According to DFT-PBEsol, Al₈Ge (I4/mmm) has a lowest ω_opt(Γ) (< 0 if imaginary) of 87.59 cm^-1.